Calculated properties

According to r²SCAN, a Be5Au contact to 4H-SiC(0001) has an interface energy of 1.32 J/m².